Simulation summary

cyclo[C(C(CH$_{2}$)$_{2}$)CCHC(CH$_{3}$)CHCH]* + O* → cyclo[C(C(CH)(CH$_{2}$))CCHC(CH$_{3}$)CHCH]* + OH* on Ru(10$\bar{1}$5)
functional: RPBE//rev-vdW-DF2
remark: not checked against measurements
energy of reaction with all species adsorbed separately: -0.05 eV